At the LAK + Landauer transport level, H solute at the bcc Mo Σ3 (110) twist boundary (interstitial solute, 4.75×10¹⁴ atoms/cm²) (remark: the same calculation in r2SCAN missed its lab check on pure metals' clean boundaries; may not be converged) shows a specific resistance added to the clean boundary's of 0.119 fΩ m², a specific resistance of 0.911 fΩ m², a mean electron reflection probability of 50.3 % and a Landauer conductance per area of 0.5522 ×10¹⁵ S/m².